Simulation summary

H/Si0.5Ge0.5(100)-(2×1) with two H per dimer, one on each atom, F atom (bonded to Si of the surface) of reacted SF4 (split into F3S (on Ge) and F (on Si)), surface concentration Γ = 0.82 nm⁻²
functional: r2SCAN on r2SCAN+rVV10 geometries
remark: one random arrangement of the alloy; other products may be lower
Bader atomic charge q(F) in the electronic ground state: -0.86 e
F Bader charge (core-hole state, incl. hole charge): -0.06 e
adsorbate Bader electron gain in the core-hole state (overstates charge transfer): 0.17

cubic cadmium(II) telluride, F–vacancy complex (F_Te–V_Cd), charge +1, atom: F with 2 Cd at 2.20 Å, part of the defect
functional: DFT (r2SCAN)
ground-state q_Bader(F): -0.78 e

α-quartz germanium oxide [#152], F–H complex (F_O–H_i), charge 0, atom: F with 1 Ge at 1.75 Å, part of the defect
functional: DFT (r2SCAN)
ground-state q_Bader(F): -0.73 e

RuTi [Pm-3m], interstitial F, most stable site, F next to 2 Ru and 4 Ti
functional: DFT (r2SCAN)
net Bader charge of fluorine: -0.82 e
F Bader volume: 7.7 Å³

hydroxylated monoclinic HfO2(001), with 7.6 bridging OH per nm², F atom (bonded to N; one of 3 alike) of intact adsorbed NF3, coverage 0.95 per nm²
functional: r2SCAN on r2SCAN+rVV10 geometries
remark: at best metastable, as a reacted form is lower
Bader atomic charge q(F) in the electronic ground state: -0.28 e
initial-state F 1s CLS range over like atoms (max − min): 0.08 eV

hydroxylated anatase TiO2(001), with 4.7 terminal OH per nm², F atom (in F3Ti; bonded to Ti; one of 3 alike) of the adsorbed product of the step O-H* + TiF4 → O-TiF3* + HF, coverage 0.78 per nm²
functional: r2SCAN on r2SCAN+rVV10 geometries
remark: the real surface's full reconstruction is left out; the product may have lower forms
Bader atomic charge q(F) in the electronic ground state: -0.61 e
F Bader charge (core-hole state, incl. hole charge): 0.06 e
adsorbate Bader electron gain in the core-hole state (overstates charge transfer): 0.25
initial-state F 1s CLS range over like atoms (max − min): 0.39 eV

niobium(IV) carbide [#225], F interstitial (F_i), another low-energy configuration, substitutional F on the C sublattice with the ejected C left off-lattice, F with 6 Nb and 4 C neighbors and 0.42 Å from the closest C site of the perfect crystal
functional: DFT (r2SCAN)
net Bader charge of fluorine: -0.88 e
F Bader volume: 9.5 Å³

additional F atom in a-Ta36Si14N50, single supercell, lowest-energy position, d(Ta) = 2.22, 2.35, 2.40, 2.56 Å
functional: DFT (r2SCAN)
remark: a most stable site has a host atom moved to another place, and a lower one may have been missed; a learned potential made the glass
Bader effective charge of F: -0.82 e
approximate partial atomic volume of fluorine: 6.1 Å³
maximum host-atom displacement (N atom): 2.55 angstrom

an extra F atom in amorphous W4N, in one cell, at the highest saddle of the easiest endless path, with nearby atoms W 2.03, W 2.05, W 2.38 Å away
functional: DFT (r2SCAN)
remark: a learned potential made the glass
Bader effective charge of F: -0.81 e
approximate partial atomic volume of fluorine: 13.7 Å³
maximum host-atom displacement (W atom): 0.75 angstrom

wurtzite beryllium monoxide [#186], F–F complex (F_O–F_O), charge -2, atom: F with 2 Be at 1.52 to 1.68 Å, part of the defect
functional: DFT (r2SCAN)
remark: leaves out electrons in basins with no nucleus
ground-state q_Bader(F): -0.93 e

additional F atom in a-Hf41Si11N48, in one cell, at the highest saddle of the easiest endless path, with nearby atoms Hf 2.04, Hf 2.20, Hf 2.27, N 2.31 Å away
functional: DFT (r2SCAN)
remark: a learned potential made the glass
Bader effective charge of F: -0.82 e
approximate partial atomic volume of fluorine: 8.1 Å³
maximum host-atom displacement (Si atom): 0.41 angstrom